{"compound": "C1 Ta1", "space_group": "Fm-3m", "system": "randomly placed N atoms on C sites, concentration 12% on the carbon sublattice, 5.8 per 100 sites overall", "method": "GGA-PBEsol", "atomic RMSD from ideal lattice sites [angstrom]": 0.03, "largest principal strain against the perfect crystal at equal volume (in any cell, uncertain by up to 2 points) [%]": 0.1}
{"compound": "Pd2 Si1", "space_group": "P-62m", "system": "randomly placed interstitial O atoms, concentration of 12.2 per 100 host sites", "method": "GGA-PBEsol", "remark": "from only two cells; part may come from the host's own distortion; the lattice partly rebuilt itself on relaxing; a cell changed shape, which a film might not allow", "atomic RMSD from ideal lattice sites [angstrom]": 0.43, "largest principal strain against the perfect crystal at equal volume (in any cell, uncertain by up to 2 points) [%]": 8.3, "mean number of silicon neighbours around an interstitial": 1.7, "mean number of palladium neighbours around an interstitial": 1.1}
{"compound": "Al1 Re2", "space_group": "I4/mmm", "system": "randomly placed Al atoms on Re sites, concentration 9% on the rhenium sublattice, 6.2 per 100 sites overall", "method": "GGA-PBEsol", "atomic RMSD from ideal lattice sites [angstrom]": 0.07, "largest principal strain against the perfect crystal at equal volume (in any cell, uncertain by up to 2 points) [%]": 2.2}
{"compound": "Al1 Ni1", "space_group": "Pm-3m", "system": "randomly placed Al atoms on Ni sites, concentration 6% on the nickel sublattice, 2.8 per 100 sites overall", "method": "GGA-PBEsol", "atomic RMSD from ideal lattice sites [angstrom]": 0.08, "largest principal strain against the perfect crystal at equal volume (in any cell, uncertain by up to 2 points) [%]": 0.2}
{"compound": "Ru2Al3", "space_group": "I4/mmm", "system": "randomly placed interstitial O atoms, 6.0 per 100 lattice sites", "method": "GGA-PBEsol", "remark": "a cell changed shape, which a film might not allow", "atomic RMSD from ideal lattice sites [angstrom]": 0.19, "largest principal strain against the perfect crystal at equal volume (in any cell, uncertain by up to 2 points) [%]": 4.4, "mean number of aluminum neighbours around an interstitial": 3.1, "mean number of ruthenium neighbours around an interstitial": 0.9}
{"compound": "Al8 Mo3", "space_group": "C2/m", "system": "antisite disorder, long-range order parameter S = 0.75, with 1 fully ordered and 0 fully disordered", "method": "GGA-PBEsol", "remark": "a cell changed shape, which a film might not allow", "atomic RMSD from ideal lattice sites [angstrom]": 0.21, "largest principal strain against the perfect crystal at equal volume (in any cell, uncertain by up to 2 points) [%]": 3.9}
{"compound": "Mo2N", "space_group": "I41/amd", "system": "randomly placed Cl atoms on N sites, 3.1 per 100 lattice sites, or 9% of the N sites", "method": "GGA-PBEsol", "remark": "the perfect host distorts too; even the perfect host changes shape in PBEsol, so it may not keep this structure; not fully relaxed", "atomic RMSD from ideal lattice sites [angstrom]": 0.18, "largest principal strain against the perfect crystal at equal volume (in any cell, uncertain by up to 2 points) [%]": 0.5}
{"compound": "NiSi", "space_group": "Pnma", "system": "randomly placed interstitial O atoms, 12.0 per 100 lattice sites", "method": "GGA-PBEsol", "remark": "a cell changed shape, which a film might not allow; not fully relaxed", "atomic RMSD from ideal lattice sites [angstrom]": 0.32, "largest principal strain against the perfect crystal at equal volume (in any cell, uncertain by up to 2 points) [%]": 11.3, "mean number of silicon neighbours around an interstitial": 1.9, "mean number of nickel neighbours around an interstitial": 2.2}
{"compound": "Ru", "space_group": "P6₃/mmc", "system": "randomly placed interstitial C atoms, concentration of 6.2 per 100 host sites", "method": "GGA-PBEsol", "atomic RMSD from ideal lattice sites [angstrom]": 0.08, "largest principal strain against the perfect crystal at equal volume (in any cell, uncertain by up to 2 points) [%]": 0.2, "mean number of ruthenium neighbours around an interstitial": 6}
{"compound": "Mo3 Si1", "space_group": "Pm-3n", "system": "randomly placed Si vacancies, concentration 12% on the silicon sublattice, 3.1 per 100 sites overall", "method": "GGA-PBEsol", "atomic RMSD from ideal lattice sites [angstrom]": 0.03, "largest principal strain against the perfect crystal at equal volume (in any cell, uncertain by up to 2 points) [%]": 0.1}
{"compound": "Mo", "space_group": "Im-3m", "system": "randomly placed Al atoms on Mo sites, 12.0 per 100 lattice sites", "method": "GGA-PBEsol", "atomic RMSD from ideal lattice sites [angstrom]": 0.05, "largest principal strain against the perfect crystal at equal volume (in any cell, uncertain by up to 2 points) [%]": 0.1}
{"compound": "PtSi", "space_group": "Pnma", "system": "antisite disorder, long-range order parameter 0.76, where 1 is ordered and 0 random", "method": "GGA-PBEsol", "remark": "the perfect host distorts too; part may come from the host's own distortion; the lattice partly rebuilt itself on relaxing; a cell changed shape, which a film might not allow", "atomic RMSD from ideal lattice sites [angstrom]": 0.38, "largest principal strain against the perfect crystal at equal volume (in any cell, uncertain by up to 2 points) [%]": 4.2}
{"compound": "Ru2Si", "space_group": "Pnma", "system": "randomly placed Ru vacancies, 6.2 per 100 lattice sites, or 9% of the Ru sites", "method": "GGA-PBEsol", "atomic RMSD from ideal lattice sites [angstrom]": 0.23, "largest principal strain against the perfect crystal at equal volume (in any cell, uncertain by up to 2 points) [%]": 2.9}
{"compound": "LiAl", "space_group": "Fd-3m", "system": "antisite disorder, long-range order parameter 0.00, where 1 is ordered and 0 random", "method": "GGA-PBEsol", "remark": "a cell changed shape, which a film might not allow", "atomic RMSD from ideal lattice sites [angstrom]": 0.42, "largest principal strain against the perfect crystal at equal volume (in any cell, uncertain by up to 2 points) [%]": 12.9}
{"compound": "Ta", "space_group": "Im-3m", "system": "randomly placed interstitial C atoms, concentration of 6.0 per 100 host sites", "method": "GGA-PBEsol", "atomic RMSD from ideal lattice sites [angstrom]": 0.18, "largest principal strain against the perfect crystal at equal volume (in any cell, uncertain by up to 2 points) [%]": 0.9, "mean number of tantalum neighbours around an interstitial": 6}
{"compound": "N1 Ta1", "space_group": "Fm-3m", "system": "randomly placed O atoms on N sites, concentration 24% on the nitrogen sublattice, 12.0 per 100 sites overall", "method": "GGA-PBEsol", "remark": "the perfect host distorts too; part may come from the host's own distortion; the lattice partly rebuilt itself on relaxing; a cell changed shape, which a film might not allow", "atomic RMSD from ideal lattice sites [angstrom]": 0.41, "largest principal strain against the perfect crystal at equal volume (in any cell, uncertain by up to 2 points) [%]": 16.9}
{"compound": "NiSi2", "space_group": "Fm-3m", "system": "antisite disorder, long-range order parameter 0.74, where 1 is ordered and 0 random", "method": "GGA-PBEsol", "atomic RMSD from ideal lattice sites [angstrom]": 0.19, "largest principal strain against the perfect crystal at equal volume (in any cell, uncertain by up to 2 points) [%]": 1.6}
{"compound": "Al1 Ti1", "space_group": "P4/mmm", "system": "randomly placed Ti atoms on Al sites, concentration 6% on the aluminum sublattice, 2.9 per 100 sites overall", "method": "GGA-PBEsol", "atomic RMSD from ideal lattice sites [angstrom]": 0.03, "largest principal strain against the perfect crystal at equal volume (in any cell, uncertain by up to 2 points) [%]": 1.4}
{"compound": "Al1 Ru1", "space_group": "Pm-3m", "system": "randomly placed interstitial N atoms, concentration of 2.8 per 100 host sites", "method": "GGA-PBEsol", "atomic RMSD from ideal lattice sites [angstrom]": 0.09, "largest principal strain against the perfect crystal at equal volume (in any cell, uncertain by up to 2 points) [%]": 0.9, "mean number of aluminum neighbours around an interstitial": 2, "mean number of ruthenium neighbours around an interstitial": 4}
{"compound": "Cu", "space_group": "Fm-3m", "system": "randomly placed Al atoms on Cu sites, 5.8 per 100 lattice sites", "method": "GGA-PBEsol", "atomic RMSD from ideal lattice sites [angstrom]": 0.03, "largest principal strain against the perfect crystal at equal volume (in any cell, uncertain by up to 2 points) [%]": 0.4}
{"compound": "Al2 Ti1", "space_group": "Cmmm", "system": "randomly placed Ti atoms on Al sites, concentration 9% on the aluminum sublattice, 6.2 per 100 sites overall", "method": "GGA-PBEsol", "atomic RMSD from ideal lattice sites [angstrom]": 0.04, "largest principal strain against the perfect crystal at equal volume (in any cell, uncertain by up to 2 points) [%]": 0.8}
{"compound": "Nb1 Si2", "space_group": "P6₂22", "system": "randomly placed Nb atoms on Si sites, concentration 5% on the silicon sublattice, 3.2 per 100 sites overall", "method": "GGA-PBEsol", "atomic RMSD from ideal lattice sites [angstrom]": 0.06, "largest principal strain against the perfect crystal at equal volume (in any cell, uncertain by up to 2 points) [%]": 0.7}
{"compound": "Ru1 Si1", "space_group": "Pm-3m", "system": "randomly placed Si vacancies, concentration 6% on the silicon sublattice, 2.8 per 100 sites overall", "method": "GGA-PBEsol", "atomic RMSD from ideal lattice sites [angstrom]": 0.05, "largest principal strain against the perfect crystal at equal volume (in any cell, uncertain by up to 2 points) [%]": 0.1}
{"compound": "N1 Ti1", "space_group": "Fm-3m", "system": "randomly placed H atoms on N sites, concentration 24% on the nitrogen sublattice, 12.0 per 100 sites overall", "method": "GGA-PBEsol", "atomic RMSD from ideal lattice sites [angstrom]": 0.05, "largest principal strain against the perfect crystal at equal volume (in any cell, uncertain by up to 2 points) [%]": 0.1}
{"compound": "Ir1 Si1", "space_group": "Pnma", "system": "randomly placed Si vacancies, concentration 12% on the silicon sublattice, 6.0 per 100 sites overall", "method": "GGA-PBEsol", "remark": "part may come from the host's own distortion; a cell changed shape, which a film might not allow", "atomic RMSD from ideal lattice sites [angstrom]": 0.13, "largest principal strain against the perfect crystal at equal volume (in any cell, uncertain by up to 2 points) [%]": 8.2}
{"compound": "Si2 Ti1", "space_group": "Cmcm", "system": "randomly placed Si vacancies, concentration 9% on the silicon sublattice, 6.1 per 100 sites overall", "method": "GGA-PBEsol", "atomic RMSD from ideal lattice sites [angstrom]": 0.08, "largest principal strain against the perfect crystal at equal volume (in any cell, uncertain by up to 2 points) [%]": 0.6}
{"compound": "Co1 Si1", "space_group": "P2₁3", "system": "randomly placed C atoms on Si sites, concentration 6% on the silicon sublattice, 3.1 per 100 sites overall", "method": "GGA-PBEsol", "atomic RMSD from ideal lattice sites [angstrom]": 0.12, "largest principal strain against the perfect crystal at equal volume (in any cell, uncertain by up to 2 points) [%]": 0.8}
{"compound": "Ir", "space_group": "Fm-3m", "system": "randomly placed interstitial H atoms, concentration of 2.9 per 100 host sites", "method": "GGA-PBEsol", "atomic RMSD from ideal lattice sites [angstrom]": 0.02, "largest principal strain against the perfect crystal at equal volume (in any cell, uncertain by up to 2 points) [%]": 0.1, "mean number of iridium neighbours around an interstitial": 6}
{"compound": "N1 Ta2", "space_group": "P-3m1", "system": "randomly placed O atoms on N sites, concentration 36% on the nitrogen sublattice, 12.1 per 100 sites overall", "method": "GGA-PBEsol", "remark": "a cell changed shape, which a film might not allow", "atomic RMSD from ideal lattice sites [angstrom]": 0.21, "largest principal strain against the perfect crystal at equal volume (in any cell, uncertain by up to 2 points) [%]": 14.3}
{"compound": "Al", "space_group": "Fm-3m", "system": "randomly placed interstitial H atoms, concentration of 2.9 per 100 host sites", "method": "GGA-PBEsol", "atomic RMSD from ideal lattice sites [angstrom]": 0.05, "largest principal strain against the perfect crystal at equal volume (in any cell, uncertain by up to 2 points) [%]": 0.2, "mean number of aluminum neighbours around an interstitial": 4}
{"compound": "WSi2", "space_group": "I4/mmm", "system": "randomly placed Si atoms on W sites, 12.2 per 100 lattice sites, or 37% of the W sites", "method": "GGA-PBEsol", "remark": "the lattice partly rebuilt itself on relaxing", "atomic RMSD from ideal lattice sites [angstrom]": 0.32, "largest principal strain against the perfect crystal at equal volume (in any cell, uncertain by up to 2 points) [%]": 2.2}
{"compound": "C1 Ti1", "space_group": "Fm-3m", "system": "randomly placed Si atoms on Ti sites, concentration 6% on the titanium sublattice, 2.9 per 100 sites overall", "method": "GGA-PBEsol", "atomic RMSD from ideal lattice sites [angstrom]": 0.03, "largest principal strain against the perfect crystal at equal volume (in any cell, uncertain by up to 2 points) [%]": 0.1}